With r²SCAN+rVV10 with HSE06 band edges, we obtain for P21/c tricalcium tungstate (010) covered by P4/mmm iron platinum (001) (remark: this method failed a lab check: a barrier's change between two metals on one substrate) an n-SBH of 0.97 eV and a p-SBH of 3.65 eV. Calculations on Cmcm indium phosphate (011) covered by I4/mmm titanium trialuminide (112) with r²SCAN+rVV10 with HSE06 band edges (remark: this method failed a lab check: a barrier's change between two metals on one substrate) yield an n-SBH of 1.36 eV and a p-SBH of 3.17 eV. Calculations on erbium monosilicide deposited on InGaAs2 (110) with r²SCAN with HSE06 band edges (remark: this method failed a lab check: a barrier's change between two contacts on one III–V crystal; this method failed a lab check: a barrier's change between two nitrides or other such compounds on Si or Ge; 4f levels left out) yield an n-SBH of -0.29 eV and a p-SBH of 0.80 eV. With HSE06, we obtain for TiN(001)//In0.5Ga0.5As(001) interface, Si on Ga/In site (1.44×10¹⁴/cm²) (remark: a nearly equal site gives another shift; the Fermi level reaches a band edge; an idealized interface; the same calculation in r2SCAN failed its lab check on Si and Ge) an electron Schottky barrier height of -0.24 eV and a Φ_Bp of 0.87 eV. Calculations on Pm-3m YMg(110) on P3221 SiO2(10-10) with r²SCAN+rVV10 with HSE06 band edges (remark: this method failed a lab check: a barrier's change between two metals on one substrate) yield an n-SBH of 2.50 eV and a p-SBH of 5.37 eV. Calculations on trimolybdenum silicide deposited on H-terminated diamond (100) with r²SCAN with HSE06 band edges (remark: this method failed its lab check) yield an n-SBH of 4.91 eV and a p-SBH of 0.39 eV. Calculations on I41/amd hafnium silicate (101) covered by Pnma platinum silicide (101) with r²SCAN+rVV10 with HSE06 band edges (remark: this method failed a lab check: a barrier's change between two metals on one substrate) yield an n-SBH of 4.33 eV and a p-SBH of 2.96 eV. With r²SCAN with hybrid band edges, we obtain for amorphous Sc0.7In0.3O1.5 on GaN (remark: a learned potential made the glass; this method failed a lab check: barrier for electrons) a conduction band lineup (insulator measured from the semiconductor) of 0.332 eV. With r²SCAN with HSE06 band edges, we obtain for lanthanum dicarbide deposited on InGaAs2 (001) (remark: this method failed its lab check) an n-SBH of -0.59 eV and a p-SBH of 1.11 eV. Calculations on Pt3Sn deposited on silicon (111) with r²SCAN with HSE06 band edges (remark: this method failed its lab check) yield an n-SBH of 0.69 eV and a p-SBH of 0.43 eV. Calculations on Fd-3m silicon (100) covered by Fm-3m neodymium monoselenide (100) with r²SCAN+rVV10 with HSE06 band edges (remark: this method failed a lab check: a barrier's change between two metals on one substrate; 4f levels left out) yield an n-SBH of 0.93 eV and a p-SBH of 0.19 eV. With r²SCAN with HSE06 band edges, we obtain for niobium deposited on boron arsenide (001) (remark: this method failed a lab check: a barrier's change between two contacts on one III–V crystal; this method failed a lab check: a barrier's change between two nitrides or other such compounds on Si or Ge) an n-SBH of 0.81 eV and a p-SBH of 0.95 eV.